{"formula": "NbBe4Al", "sg": "#65", "xc": "r2SCAN", "magnetization M [Bohr magnetons per atom]": 0.00}
{"formula": "MgGe(BO3)2", "sg": "#149", "xc": "r2SCAN", "magnetization M [Bohr magnetons per atom]": 0.00}